DFT results

Formula  Functional  d(ad–Rh), shortest, most stable site [angstrom]  Height h at the preferred adsorption site, above the top atom of the clean surface [angstrom]  Bader charge q in the most favorable site [e]  Adatom spin moment magnitude (Hirshfeld) at the preferred adsorption site [μ_B]
isolated Mn adatom on Rh(100)  r2SCAN+rVV10  2.56  1.73  0.73  4.48